Computed values

| Compound | Space group | Case | Theory | Result |
|---|---|---|---|---|
| Pb3SnSe2S2 | Pmm2, #25 | 1:1 superlattice | r2SCAN | mean interatomic distance between selenium and its 6 nearest neighbouring atoms 3.042 Å |
| Nb2SeS | Pmm2, #25 | 2:2 superlattice | r2SCAN | mean interatomic distance between selenium and its 6 nearest neighbouring atoms 2.622 Å |
| BaSr2TeSeS | P1, #1 | 1:1 superlattice | HSE06 | mean interatomic distance between selenium and its 6 nearest neighbouring atoms 3.232 Å |
| MgCdTeSe | Cm, #8 | 2:2 superlattice | r2SCAN | mean interatomic distance between selenium and its 6 nearest neighbouring atoms 2.843 Å; mean interatomic distance between tellurium and its 6 nearest neighbouring atoms 2.988 Å |
| Pb3SnSe2Te2 | Cm | - | r2SCAN | mean interatomic distance between selenium and its 6 nearest neighbouring atoms 3.118 Å |